{"formula": "oxygen vacancy with an added fluorine atom near the interface of monoclinic HfO2(001) deposited on amorphous SiO2", "case": "0.5 Å into the monoclinic HfO2 from interface 2", "xc": "HSE06 hybrid DFT", "remark": "one site in one model; a metastable level; this method missed its lab check", "ε(+1/0) − E_VBM (monoclinic HfO2) [eV]": 4.10}